Computed values

TaMo (Cmmm, orthorhombic); r2SCAN; resistivity times mean free path along worst axis 7.09 ×10⁻¹⁶ Ω m²
Y$_3$SbS (Pnma, orthorhombic); r2SCAN+rVV10; field gradient Vzz (Sb) -11.3 ×10²¹ V/m²; field gradient's asymmetry (Sb) 0.74; quadrupole coupling size (Sb) 148 MHz; highest NQR line (Sb) 40.9 MHz; field gradient Vzz (S) 1.80 ×10²¹ V/m²; field gradient's asymmetry (S) 0.56
zircon-type EuCrO$_4$; HSE06; calculated least direct gap 0.92 eV
ullmannite (nickel antimony sulfide); r2SCAN; electrons per atom (filled shells, Ni 3d) 8.8; band centre from the Fermi level (filled shells, Ni 3d) -2.34 eV; electrons per atom (filled shells, Sb 5s) 1.8; band centre from the Fermi level (filled shells, Sb 5s) -9.47 eV; electrons per atom (filled shells, Sb 5p) 3.0; band centre from the Fermi level (filled shells, Sb 5p) -4.04 eV